Calculated properties

We ran r²SCAN+D3(BJ) on Ge2STe3 (Cm, no. 8) and found that its frequency of the lowest Γ-point optical mode (negative values denote imaginary frequencies) is 48.19 1/cm. When MgHg4STe4 (I-4m2) is calculated with HISS+SOC, the calculated electronic band gap is 0.60 eV. We ran r²SCANh on MgZnSn2As4 (I-4, no. 82) and found that its calculated electronic band gap is 1.03 eV. When Cd8SeTe7 (P-4m2, no. 115) is calculated with PBEsol, the frequency of the lowest Γ-point optical mode (negative values denote imaginary frequencies) is 32.08 1/cm.